Calculations on MnBa$_{2}$O$_{3}$ (space group C2/c) with r2SCAN+U (on a learned potential's structures, which DFT didn't relax again where its forces were small, with any size correction from that potential's own relaxations) yield a lowest energy barrier for long-range migration of interstitial Cu of 1.12 eV.
With r²SCAN, we obtain for VMn$_{4}$N$_{5}$ (space group I$\bar{4}$) a shear modulus of 53 GPa and a Young's modulus E of 141 GPa.
Calculations on the Al$_{8}$Mg$_{3}$Sr$_{3}$ (013) surface (space group Immm) with r²SCAN yield a workfunction of 3.02 eV.
With r²SCAN, we obtain for Pd5SnP (space group P4/mmm) a bulk modulus of 171 GPa.
Calculations on copper metasilicate (CuSiO$_{3}$) (space group P6$_{3}$/m) with r2SCAN+U+rVV10 yield a heat of formation of -2.12 eV per atom.
With derived from the study of a defect (r2SCAN, against HSE06's band edges), and from the study of self-trapping (r2SCAN, with the carrier's self-interaction removed), we obtain for hafnium titanate (HfTiO$_{4}$) (space group I4$_{1}$md) an energy to replace an electron hole with H⁺ of -1.81 eV.
Calculations on zinc selenide (ZnSe) (space group P$\bar{3}$m1) with r2SCAN+rVV10 yield a shear modulus of 9 GPa and a Young's modulus E of 23 GPa. When ZnSe (F-43m) is measured, the shear modulus is 29.1 GPa and the Young's modulus is 67 GPa (polycrystal, standard CVD).
Calculations on OsGa2 (space group Fddd) with HSE06 yield a V/N of 14.1 Å³/atom.
Calculations on the (001) surface of Ba3CaSn2RuO10 (space group P-1) with r²SCAN yield a r2SCAN energy change on adsorption of H$_{2}$O without dissociation of -1.36 eV.
Calculations on Nb$_{2}$HfC$_{2}$ (space group Immm) with r²SCAN yield a V/N of 13.9 Å³/atom.
Calculations on Y4RhSn4 (space group C2/m) with r²SCAN yield a density of 6.73 g/cm³, an E$_{hull}$ (compound itself excluded from the hull) of 9 meV/atom, an atomisation energy per atom of 4.76 eV per atom and a DOS at the Fermi level of 0.49 per eV per atom.
Calculations on Ti$_{3}$Al$_{3}$La$_{5}$O$_{18}$ (space group P$\bar{1}$) with HSE06 yield a theoretical electronic band gap of 4.85 eV.